compound, symmetry, case, functional, electron work function [eV]
LaCuAl6, P4/mmm, (113) surface, DFT (r2SCAN), 4.17
Mn3Ga2Al, P4/mmm, (100) face, DFT (r2SCAN), 4.03